{"compound": "180° wall with an (100) wall plane in the polar o-phase (Pca2_1) of Hf0.75Zr0.25O2", "system": "with the tetragonal pattern kept and the polar layers shifted by half a cell, cations ordered with one Zr in each 12-atom cell", "method": "r²SCAN+rVV10", "remark": "not checked against measurements", "computed energy band gap (of a single domain, on the supercell's k-mesh) [eV]": 4.7, "computed energy band gap (with the walls, on the supercell's k-mesh) [eV]": 4.7, "VBM position relative to the single-domain VBM [eV]": 0.01, "change in conduction band minimum from the single-domain value [eV]": -0.04}
{"compound": "Si–O scission (cluster: Si(CH3)2(OH)-OSi(OH)3, model for: low-k OSG, etchant: HF, solvent: water)", "system": "associative attack at 1 molar etchant, with 3 more water molecules included explicitly", "method": "ωB97M-V/C-PCM//B3LYP-D4", "remark": "this method missed its lab check", "Gibbs free energy of activation ΔG‡ at 25 °C for the greatest climb from the reactants or any previously reached minimum [kJ/mol]": 93.1, "log10(k_Eyring/s⁻¹) per bond at 25 °C with 1 mol/L etchant": -3.5}
{"compound": "clean W(110)", "system": "reaction Mo(NtBu)2(NMe2)2 → Mo(NtBu)2(NMe2)* + NMe2* (Mo(NtBu)2(NMe2)2 = bis(tert-butylimido)bis(dimethylamido)molybdenum) at a full inhibitor layer of aniline (bound by aniline → C6H6N* + ½ H2; 2.0 per nm²), less one molecule per cell,, A = 1.48 nm², P = 10 Pa", "method": "transition-state theory on r²SCAN+rVV10", "remark": "not checked against measurements; with estimated vibrations", "Arrhenius activation energy of the surface reaction starting from the adsorbed state at 250 °C [eV]": 0.50, "log10 A (s⁻¹), reaction from the adsorbed state, 250 °C": 13.1, "log10 of the first-order rate constant for reaction of the adsorbed species, in s⁻¹, at 250 °C": 8.3, "log10 of the reverse rate constant in s⁻¹ at 250 °C": 1.7, "log10 of the probability of reaction per gas-surface collision at 250 °C": 0.0}
{"compound": "Rh", "space_group": "Fm-3m, cubic", "system": "vacancy-trapped fluorine, fluorine with 9 Rh in its first coordination shell", "method": "r²SCAN", "Bader charge on F [e]": -0.68, "V_Bader(F) [Å^3]": 9.4}
{"compound": "Al-Sc compound Al3Sc", "space_group": "Pm-3m, cubic", "system": "He(i) diffusion", "method": "r²SCAN", "remark": "not checked against measurements", "migration energy for three-dimensional diffusion excluding zero-point energy [eV]": 1.03, "ZPE-corrected migration barrier for 3D diffusion [eV]": 1.02}
{"compound": "hydroxylated TiO2 (anatase) (001), 4.7 terminal OH/nm^2", "system": "reaction OH* + aniline → NHPh* + H2O (surface group's replacement), 1.28 nm² slab cell", "method": "r²SCAN+rVV10", "remark": "not checked against measurements", "adsorption energy prior to reaction, negative for binding [eV]": -1.07, "energy of the separated products relative to the separated reactants [eV]": 0.42, "energy change from separated reactants to products still adsorbed on the surface [eV]": -0.04, "desorption energy of the gaseous product [eV]": 0.46}
{"compound": "InGaZnO4", "space_group": "P2/m", "system": "vacancy of Zn, Ga and Zn ordered in rows, charge -1, spin 1/2, about Cs symmetry, nucleus: Ga with 5 O at 1.85 to 2.18 Å, 4.46 Å from the atom with the most spin, mean of 2 alike", "method": "PBEsol on HSE06 geometries", "remark": "this charge is never the stable one", "nuclear quadrupole coupling constant (NQCC) of gallium-69 [MHz]": 12.0, "Voronoi atomic spin population ρ [electrons]": 0.000}
{"compound": "hexagonal La2O3", "space_group": "P-3m1", "system": "Cr on La's site, in its lowest form at each charge", "method": "HSE", "remark": "not checked against measurements", "defect relaxation volume for q = 0 [Å^3]": -3.1}